Simulation summary

compound; symmetry; case; theory; net spin on all the In atoms [electrons]; net spin on all the P atoms [electrons]
zinc-blende indium monophosphide; F-43m; interstitial P (Pᵢ), q = 0, S = 1/2, approximate Cs symmetry; hybrid DFT (HSE06); 0.09; 0.91